DFT results

## (110)-oriented β-barium fluorozirconate surface, slab thickness = 15.8 Å
GGA-PBEsol results
E_surf: 0.3 J/m2